{"formula": "wurtzite AlN", "sg": "P63mc", "case": "Hf on Al's site next to Mg on Al's site, in its lowest form at each charge", "xc": "HSE06", "remark": "not checked against measurements", "CTL (0/-1) referenced to the valence band edge, cell volume changed hydrostatically by -1.5% [eV]": 5.381, "CTL (0/-1) referenced to the valence band edge, cell volume changed hydrostatically by +1.5% [eV]": 5.301, "(0/-1) charge transition level above the VBM at -2% biaxial strain in the (001) plane [eV]": 5.511, "(0/-1) charge transition level above the VBM at +2% biaxial strain in the (001) plane [eV]": 5.150, "CTL (0/-1) from the valence band edge at -1% strain, [100] uniaxial loading, most favourable orientation [eV]": 5.378, "CTL (0/-1) from the valence band edge at +1% strain, [100] uniaxial loading, most favourable orientation [eV]": 5.312}
{"formula": "quartz (silica)", "sg": "P3₂21", "case": "magnesium-gallium pair (MgSi–GaSi), lowest-energy configuration for each charge state", "xc": "HSE06", "remark": "the supercell may bias an open shell's anisotropy; depends on the cell's size; not checked against measurements", "CTL (0/-1) referenced to the valence band edge, cell volume changed hydrostatically by -1.5% [eV]": 2.526, "CTL (0/-1) referenced to the valence band edge, cell volume changed hydrostatically by +1.5% [eV]": 2.350, "(0/-1) charge transition level above the VBM at -2% biaxial strain in the (001) plane [eV]": 2.717, "(0/-1) charge transition level above the VBM at +2% biaxial strain in the (001) plane [eV]": 2.103, "CTL (0/-1) from the valence band edge at -1% strain, [100] uniaxial loading, most favourable orientation [eV]": 2.487, "CTL (0/-1) from the valence band edge at +1% strain, [100] uniaxial loading, most favourable orientation [eV]": 2.341}
{"formula": "wurtzite gallium nitride", "sg": "P6₃mc", "case": "vacancy-manganese pair (VGa–MnGa), lowest-energy configuration for each charge state", "xc": "HSE06", "remark": "the spin is unsure; not checked against measurements", "CTL (+1/0) referenced to the valence band edge, cell volume changed hydrostatically by -1.5% [eV]": 1.021, "CTL (+1/0) referenced to the valence band edge, cell volume changed hydrostatically by +1.5% [eV]": 0.959, "(+1/0) charge transition level above the VBM at -2% biaxial strain in the (001) plane [eV]": 1.056, "(+1/0) charge transition level above the VBM at +2% biaxial strain in the (001) plane [eV]": 0.782, "CTL (+1/0) from the valence band edge at -1% strain, [100] uniaxial loading, most favourable orientation [eV]": 0.982, "CTL (+1/0) from the valence band edge at +1% strain, [100] uniaxial loading, most favourable orientation [eV]": 0.950}
{"formula": "cassiterite (tin dioxide)", "case": "substitutional technetium on the tin site (TcSn), lowest-energy configuration for each charge state", "xc": "HSE06", "remark": "the supercell may bias an open shell's anisotropy; not checked against measurements", "CTL (+2/+1) referenced to the valence band edge, cell volume changed hydrostatically by -1.5% [eV]": 0.864, "CTL (+2/+1) referenced to the valence band edge, cell volume changed hydrostatically by +1.5% [eV]": 0.851, "(+2/+1) charge transition level above the VBM at -2% biaxial strain in the (001) plane [eV]": 0.907, "(+2/+1) charge transition level above the VBM at +2% biaxial strain in the (001) plane [eV]": 0.837, "thermodynamic transition level ε(+2/+1) relative to the valence band maximum, uniaxial stress along [100] giving -1% strain [eV]": 0.863, "thermodynamic transition level ε(+2/+1) relative to the valence band maximum, uniaxial stress along [100] giving +1% strain [eV]": 0.854}
{"formula": "m-hafnium oxide", "case": "yttrium-fluorine pair (YHf–FO), lowest-energy configuration for each charge state", "xc": "HSE06", "remark": "the supercell may bias an open shell's anisotropy; not checked against measurements", "CTL (+1/0) referenced to the valence band edge, cell volume changed hydrostatically by -1.5% [eV]": 0.261, "CTL (+1/0) referenced to the valence band edge, cell volume changed hydrostatically by +1.5% [eV]": 0.252, "(+1/0) charge transition level above the VBM at -2% biaxial strain in the (001) plane [eV]": 0.281, "(+1/0) charge transition level above the VBM at +2% biaxial strain in the (001) plane [eV]": 0.264, "thermodynamic transition level ε(+1/0) relative to the valence band maximum, uniaxial stress along [100] giving -1% strain [eV]": 0.264, "thermodynamic transition level ε(+1/0) relative to the valence band maximum, uniaxial stress along [100] giving +1% strain [eV]": 0.232}
{"formula": "c-silicon", "case": "selenium-bismuth pair (SeSi–BiSi), lowest-energy configuration for each charge state", "xc": "HSE06", "CTL (+1/0) referenced to the valence band edge, cell volume changed hydrostatically by -1.5% [eV]": 0.984, "CTL (+1/0) referenced to the valence band edge, cell volume changed hydrostatically by +1.5% [eV]": 1.001, "(+1/0) transition level above the valence band maximum under -2% biaxial (001) in-plane strain, for the lowest-energy orientation [eV]": 0.832, "(+1/0) transition level above the valence band maximum under +2% biaxial (001) in-plane strain, for the lowest-energy orientation [eV]": 0.783, "CTL (+1/0) from the valence band edge at -1% strain, [110] uniaxial loading, most favourable orientation [eV]": 0.917, "CTL (+1/0) from the valence band edge at +1% strain, [110] uniaxial loading, most favourable orientation [eV]": 0.964}
{"formula": "monoclinic zirconia", "case": "scandium-nitrogen pair (ScZr–NO), lowest-energy configuration for each charge state", "xc": "HSE06", "remark": "the pair may not be bound; the supercell may bias an open shell's anisotropy; its two charges lie on unlike sites or axes; not checked against measurements", "CTL (+1/-2) referenced to the valence band edge, cell volume changed hydrostatically by -1.5% [eV]": 2.196, "CTL (+1/-2) referenced to the valence band edge, cell volume changed hydrostatically by +1.5% [eV]": 2.178, "(+1/-2) charge transition level above the VBM at -2% biaxial strain in the (001) plane [eV]": 2.296, "(+1/-2) charge transition level above the VBM at +2% biaxial strain in the (001) plane [eV]": 2.143, "thermodynamic transition level ε(+1/-2) relative to the valence band maximum, uniaxial stress along [100] giving -1% strain [eV]": 2.206, "thermodynamic transition level ε(+1/-2) relative to the valence band maximum, uniaxial stress along [100] giving +1% strain [eV]": 2.159}
{"formula": "ordered Hf₀.₅Zr₀.₅O₂", "sg": "Pc", "case": "hydrogen-yttrium pair (Hᵢ–Y_Zr), atomically ordered alloy, global-minimum geometry for each charge state q", "xc": "HSE06", "remark": "not checked against measurements", "CTL (0/-2) referenced to the valence band edge, cell volume changed hydrostatically by -1.5% [eV]": 4.060, "CTL (0/-2) referenced to the valence band edge, cell volume changed hydrostatically by +1.5% [eV]": 4.031, "(0/-2) charge transition level above the VBM at -2% biaxial strain in the (001) plane [eV]": 3.975, "(0/-2) charge transition level above the VBM at +2% biaxial strain in the (001) plane [eV]": 4.090, "thermodynamic transition level ε(0/-2) relative to the valence band maximum, uniaxial stress along [100] giving -1% strain [eV]": 4.008, "thermodynamic transition level ε(0/-2) relative to the valence band maximum, uniaxial stress along [100] giving +1% strain [eV]": 4.073}
{"formula": "4H-silicon carbide", "case": "magnesium-gallium pair (MgSi–GaSi), lowest-energy configuration for each charge state", "xc": "HSE06", "remark": "the spin is unsure; not checked against measurements", "CTL (0/-1) referenced to the valence band edge, cell volume changed hydrostatically by -1.5% [eV]": 0.669, "CTL (0/-1) referenced to the valence band edge, cell volume changed hydrostatically by +1.5% [eV]": 0.663, "(0/-1) charge transition level above the VBM at -2% biaxial strain in the (001) plane [eV]": 0.491, "(0/-1) charge transition level above the VBM at +2% biaxial strain in the (001) plane [eV]": 0.619, "CTL (0/-1) from the valence band edge at -1% strain, [100] uniaxial loading, most favourable orientation [eV]": 0.575, "CTL (0/-1) from the valence band edge at +1% strain, [100] uniaxial loading, most favourable orientation [eV]": 0.633}